Calculated properties

MGGAC gives Al6 Rh5 Ru1(0 0 1) surface in Immm, orthorhombic (6.3 Å film) (remark: doubtful) a mean density of states in a window of roughly ±0.2 eV centred on EF of 0.398 states/eV per atom.

HSE06 predicts that the (100) surface of PdAg4Sn in C2/m (8.6 Å film) has a mean density of states in a window of roughly ±0.2 eV centred on EF of 0.201 states/eV per atom.

PBEsol+SOC predicts that the (110) surface of RhNiCuZn in F-43m (4.1 Å film) has a mean density of states in a window of roughly ±0.2 eV centred on EF of 1.371 states/eV per atom, a maximum spin magnetic moment on a single atom of 0.477 Bohr magnetons and a magnitude of the largest atomic orbital magnetic moment of 0.061 Bohr magnetons.

r2SCAN gives S4 Ti5(1 1 0) surface in I4/m, tetragonal (6.6 Å film) a mean density of states in a window of roughly ±0.2 eV centred on EF of 0.461 states/eV per atom.

r2SCAN predicts that a (100)-oriented slab of As1 Sn1 (about 8 Å thick, with Ga for the outermost Sn) (remark: doubtful) has a mean density of states in a window of roughly ±0.2 eV centred on EF of 0.340 states/eV per atom.

HSEsol predicts that Pt1 S4 Y5(1 0 0) surface in I4/mmm, tetragonal (7.8 Å film) has a mean density of states in a window of roughly ±0.2 eV centred on EF of 0.422 states/eV per atom.

PBEsol gives Co4 Cu2 Ni1 in R3m, rhombohedral a mean density of states in a window of roughly ±0.2 eV centred on EF of 0.921 states/eV per atom, a spin polarization near the Fermi level of -63.37 % and a maximum spin magnetic moment on a single atom of 1.685 Bohr magnetons.

BEEF-vdW gives a (110) film of LaAgCu (about 8 Å thick (on the ordered crystal's own axes), with Lu for the outermost La) a mean density of states in a window of roughly ±0.2 eV centred on EF of 0.701 states/eV per atom.

SG4 predicts that Ir1 La1 Sn1(10-10) surface in P-62m, hexagonal (6.4 Å film) has a mean density of states in a window of roughly ±0.2 eV centred on EF of 0.765 states/eV per atom.

LDA predicts that In4 Sn1(1 0 0) surface in P4/nbm, tetragonal (12.9 Å film) (remark: doubtful) has a mean density of states in a window of roughly ±0.2 eV centred on EF of 0.533 states/eV per atom.

PBEsol predicts that Co1 Ge2 Ir1 in Fm-3m, cubic has a mean density of states in a window of roughly ±0.2 eV centred on EF of 0.652 states/eV per atom, a ⟨vF⟩ of 4.093 10⁵ m/s, a spin polarization near the Fermi level of -29.24 %, an isotropic shear modulus μ (Hill approximation) of 37.64 GPa, an aggregate Young's modulus Y (VRH) of 106.2 GPa and a single-crystal elastic constant C11 of 243.2 GPa.

r2SCAN gives the (10-10) surface of V2W7 in P-3m1 (11.4 Å film) a mean density of states in a window of roughly ±0.2 eV centred on EF of 0.607 states/eV per atom.

PBEsol predicts that Ba2 Ga6 Pd1 Pt1(11-20) surface in R-3m, rhombohedral (13.1 Å film) (remark: doubtful: the cells may differ in a second way, such as a distortion that only some of them made, so their differences needn't come from the stated change) has a mean density of states in a window of roughly ±0.2 eV centred on EF of 0.353 states/eV per atom.

PBEsol gives a (001)-oriented slab of Mg1 Sr1 Zn1 (about 8 Å thick (on the ordered crystal's own axes), with Ba for the outermost Sr) a mean density of states in a window of roughly ±0.2 eV centred on EF of 0.827 states/eV per atom.

r2SCAN+rVV10 gives Cr1 Ti1 V2 in P4/mmm, tetragonal a mean density of states in a window of roughly ±0.2 eV centred on EF of 1.483 states/eV per atom and a ⟨vF⟩ of 2.957 10⁵ m/s.

PBEsol predicts that ordered HfSb0.25As0.25P0.5(11-20) surface in P-6m2, hexagonal (7.4 Å film) has a mean density of states in a window of roughly ±0.2 eV centred on EF of 0.579 states/eV per atom.

TM predicts that the (110) surface of Pd8Sn in I4/mmm (11.7 Å film) has a mean density of states in a window of roughly ±0.2 eV centred on EF of 1.098 states/eV per atom.

r2SCAN predicts that In2 N1 Zr6(1 1 1) surface in Fm-3m, cubic (10.3 Å film) has a mean density of states in a window of roughly ±0.2 eV centred on EF of 1.333 states/eV per atom.

mBEEF gives Pt5 Ta1 in C2/m, monoclinic a mean density of states in a window of roughly ±0.2 eV centred on EF of 0.665 states/eV per atom.

HSE06 gives In1 Mg2 Rh3(0 1 0) surface in Cmmm, orthorhombic (13.2 Å film) a mean density of states in a window of roughly ±0.2 eV centred on EF of 0.387 states/eV per atom.

mBEEF predicts that Al3 La1 Sc2(1 1 0) surface in P4/mmm, tetragonal (12.2 Å film) has a mean density of states in a window of roughly ±0.2 eV centred on EF of 0.497 states/eV per atom.

MGGAC gives the (110) surface of IrNiCu2 in P4mm (7.4 Å film) a mean density of states in a window of roughly ±0.2 eV centred on EF of 0.910 states/eV per atom.

PBEsol predicts that Ag5 Mg4 Sn1(1 1 0) surface in P4/mmm, tetragonal (4.8 Å film) has a mean density of states in a window of roughly ±0.2 eV centred on EF of 0.395 states/eV per atom.

HISS gives a (100) film of RuCuAl4 (about 12 Å thick) (remark: doubtful) a mean density of states in a window of roughly ±0.2 eV centred on EF of 0.296 states/eV per atom.